{"compound": "Cs2ZnTe2", "space_group": "P42/mcm", "method": "r2SCAN+rVV10", "share of the positive part of the expansion at 300 K that modes with a negative Grüneisen parameter cancel, by r2SCAN [%]": 4, "lowest thermal expansion in any direction at 300 K by r2SCAN [10⁻⁶/K]": 15.4, "highest thermal expansion in any direction at 300 K by r2SCAN [10⁻⁶/K]": 27.9}
{"compound": "gallium vanadate (GaVO₄)", "space_group": "C2/m, no. 12", "method": "DFT (r2SCAN)", "share of the positive part of the expansion at 300 K that modes with a negative Grüneisen parameter cancel, by r2SCAN [%]": 5}